Calculated properties

Crystal & Case & Theory & Remark & Electric quadrupole coupling constant C_Q of the O-17 nucleus [MHz] \\
\hline
amorphous InGaZnO$_4$ (a-InGaZnO$_4$) & O atom (bonded to 2 In and 1 Ga; 3.28 Å from the defect) at interstitial H (charge -1; as a hydroxyl; nearest metals Zn at 2.3 Å, Ga at 2.3 Å, In at 2.6 Å, Ga at 2.7 Å and Ga at 3.2 Å) & HSE06 on r2SCAN geometries & such values missed their lab check; a learned potential made the glass; it may ionize in a larger cell; metals trap two of the electrons, and in HSE06 such forms are almost never as stable as charge +1; includes a lasting rearrangement of the glass & 6.33 \\